First-principles data

Ru4Al3B2 (P4/mmm, tetragonal), r2SCAN structure by PBEsol => ballistic-limit conductance per cross-sectional area, current crossing the (001) plane 0.449 ×10¹⁵ S/m², ballistic-limit conductance per cross-sectional area, current crossing the (100) plane 0.269 ×10¹⁵ S/m², ballistic-limit conductance per cross-sectional area, current crossing the (110) plane 0.278 ×10¹⁵ S/m², ballistic-limit conductance per cross-sectional area, current crossing the (101) plane 0.435 ×10¹⁵ S/m², ballistic-limit conductance per cross-sectional area, current crossing the (111) plane 0.422 ×10¹⁵ S/m²
copper (Cu) (Fm-3m, cubic), Ru–Ru solute pair (both atoms on Cu lattice sites), 108-site supercell by RPBE on rescaled r2SCAN geometries (remark: not checked against measurements; the interaction reaches far, so further shells and periodic images may matter; only an order of magnitude, with no vibrational entropy) => log10 of the equilibrium association constant K = [XY]/([X][Y]) in dilute solution at 100 °C (pair and free-solute concentrations per host atom) 4.8, log10 of the equilibrium association constant K = [XY]/([X][Y]) in dilute solution at 400 °C (pair and free-solute concentrations per host atom) 3.0
a-SiO2 (4.1 OH/nm²), reaction Mo(C6H6)2 → Mo(C6H6)* + C6H6, 1.45 nm² cell, gas at 10 Pa by transition-state theory on r2SCAN+rVV10 (remark: this method missed its lab check on sticking probabilities; a lower path may exist; one patch of a glass that a learned potential made; the products lie above the transition state; the slab has a lower form; with estimated vibrations) => log10 A (s⁻¹), reaction from the adsorbed state, 250 °C 12.3, base-10 logarithm of the unimolecular rate constant from the adsorbed state in s⁻¹ at 250 °C -3.1
rupture of the Si–N linkage of the Si(OH)2-NH moiety in a ring-shaped silicon nitride model cluster, Si(OH)2NH(SiH2NH), by the OH⁻ ion in water, 3 further explicit waters, etchant at 1 mol/L, associative path by ωB97M-V/C-PCM//B3LYP-D4 (remark: this method missed its lab check; in ωB97M-V/SMD it lies below a neighboring minimum, so is no barrier from that side) => Gibbs free energy of TS2 (Si–N bond cleavage with 2 H transfers) relative to the separated reactants at 25 °C -8.3 kJ/mol
gas-phase dissociation TeMe2⁻ → TeMe⁻ + CH3 by ωB97M-V//ωB97X-D3(BJ) (remark: not checked against measurements; the ion is at best metastable) => ΔE of dissociation at 0 K 0.05 eV
amorphous InGaZnO_x (In/Ga/Zn molar ratio 4/1/1), In atom (bonded to 6 O; 2.79 Å from the defect) at interstitial H (charge -1; as a hydroxyl; nearest metals In at 2.6 Å, In at 2.6 Å, Zn at 2.7 Å, In at 2.8 Å and In at 2.8 Å) by r2SCAN (remark: not checked against measurements; a learned potential made the glass; metals trap two of the electrons, and in HSE06 such forms are almost never as stable as charge +1; without the cell's charged background, about 0.2 eV higher per unit of positive charge; with the core hole its sign may differ) => initial-state ΔBE(In 1s) vs. the In mean in the defect-free film -0.45 eV, initial-state chemical shift of the In 1s XPS binding energy from the same atom's defect-free value -0.02 eV
the C11b MoSi2(110) / 11.3 N atoms per nm² / C11b MoSi2(110) junction, listed from the bottom up, close-packed rows parallel by PBEsol (remark: the same calculation in r2SCAN missed its lab check; an idealized interface; the parted faces rebuild; a lower structure may exist) => W_sep at the weakest cut 2.26 J/m^2
CH2CHCCH_ads on molybdenum (111) by rev-vdW-DF2 => ΔZPE of adsorption -0.04 eV, q_Bader(ads) -1.71 e, ΔΦ_ads at an area of 1.2 nm² per adsorbate -0.20 eV, highest unscaled harmonic adsorbate frequency ω_max 3004 cm-1